Computed values

the reaction Co(tmeda)Cl2* → Co(CH3N(CH3)CH2CHN(CH3)CH3)Cl2* + H* on Si-terminated CoSi2(111) precovered with 6.1 I per nm², 1.49 nm² cell, tmeda: tetramethylethylenediamine / harmonic transition-state theory on rev-vdW-DF2 (remark: this method missed its lab check on clean surfaces' barriers; an adsorbed state may be short-lived; the barrier may be too high, as the path starts above the reactants' lowest state; the layer rearranges into a higher form than its reference, and a lower one may exist; the search may have missed a lower arrangement of the layer; may be too fast, as any rise to the separated fragments isn't counted) / log10 of the forward rate constant in s⁻¹ (200 °C): -9.7 / log10 of the forward rate constant in s⁻¹ (300 °C): -5.7 / log10 of the forward rate constant in s⁻¹ (400 °C): -2.8
the reaction HCOOH* → COOH* + H* on Ir(111) precovered with 1.2 (EtCp) per nm², 1.61 nm² cell / harmonic transition-state theory on rev-vdW-DF2 (remark: this method missed its lab check on clean surfaces' barriers) / log10 of the forward rate constant in s⁻¹ (200 °C): 6.0 / log10 of the forward rate constant in s⁻¹ (300 °C): 7.0 / log10 of the forward rate constant in s⁻¹ (400 °C): 7.7 / log10 of the backward rate constant in s⁻¹ (300 °C, per site at unit coverages): 0.6
H₂(ad) → 2 H(ad) on the hfac-precovered Ru(0001) surface, 1.9 hfac per nm², 1.59 nm² cell, hfac: hexafluoroacetylacetonate / harmonic transition-state theory on RPBE//rev-vdW-DF2 / log10 of the forward rate constant in s⁻¹ (200 °C): 13.0 / log10 of the forward rate constant in s⁻¹ (300 °C): 13.1 / log10 of the forward rate constant in s⁻¹ (400 °C): 13.1 / log10 of the backward rate constant in s⁻¹ (300 °C, per site at unit coverages): 4.8 / log10 of the reaction probability per collision from the gas (300 °C, if the layer doesn't block it): -0.3
the reaction Al(C2H5)3* → Al(C2H5)2* + C2H5* on Al/Co-terminated CoAl(110) / harmonic transition-state theory on RPBE//rev-vdW-DF2 (remark: no saddle, as the path falls straight to the products) / log10 of the forward rate constant in s⁻¹ (200 °C): 10.0 / log10 of the forward rate constant in s⁻¹ (300 °C): 10.4 / log10 of the forward rate constant in s⁻¹ (400 °C): 10.7 / log10 of the backward rate constant in s⁻¹ (300 °C, per site at unit coverages): 6.5 / log10 of the reaction probability per collision from the gas (300 °C): -6.3
surface step H₂O* + Cl* → HCl* + OH* on an Mo(110) slab carrying 5.3 preadsorbed Cl atoms per nm², surface cell area 1.12 nm² / harmonic transition-state theory on r²SCAN+rVV10//rev-vdW-DF2 (remark: the same calculation in rev-vdW-DF2 missed its lab check on clean surfaces' barriers; the layer rearranges into a higher form than its reference, and a lower one may exist; the saddle has no imaginary mode on a rigid slab) / log10 of the forward rate constant in s⁻¹ (200 °C, per site at unit coverages): 1.3 / log10 of the forward rate constant in s⁻¹ (300 °C, per site at unit coverages): 3.3 / log10 of the forward rate constant in s⁻¹ (400 °C, per site at unit coverages): 4.8
reaction CuH* → Cu* + H* on Al/Cu-terminated θ-CuAl2(101) / harmonic transition-state theory on r²SCAN+rVV10//rev-vdW-DF2 (remark: the same calculation in rev-vdW-DF2 missed its lab check on barriers) / log10 of the forward rate constant in s⁻¹ (200 °C): 13.0 / log10 of the forward rate constant in s⁻¹ (300 °C): 13.0 / log10 of the forward rate constant in s⁻¹ (400 °C): 13.0 / log10 of the backward rate constant in s⁻¹ (300 °C, per site at unit coverages): 11.1
loss of one F atom from adsorbed AlF₃ to the Rh(100) surface, leaving AlF₂* and F* / harmonic transition-state theory on optB88-vdW//rev-vdW-DF2 (remark: the same calculation in rev-vdW-DF2 missed its lab check on barriers) / log10 of the forward rate constant in s⁻¹ (200 °C): 3.1 / log10 of the forward rate constant in s⁻¹ (300 °C): 4.8 / log10 of the forward rate constant in s⁻¹ (400 °C): 6.0 / log10 of the backward rate constant in s⁻¹ (300 °C, per site at unit coverages): 11.4 / log10 of the reaction probability per collision from the gas (300 °C): -0.1
the reaction SiCl3N(C(CH3)(NCH3))(CH3)* → Me-amd* + SiCl3* on Ni/Si-terminated NiSi(010) (axes b < a < c), Me-amd: N,N'-dimethylacetamidinate / harmonic transition-state theory on rev-vdW-DF2 (remark: this method missed its lab check on barriers; a lower, chelated state may have been missed; the saddle is mainly another motion than the bond's breaking) / log10 of the forward rate constant in s⁻¹ (200 °C): 1.1 / log10 of the forward rate constant in s⁻¹ (300 °C): 3.2 / log10 of the forward rate constant in s⁻¹ (400 °C): 4.6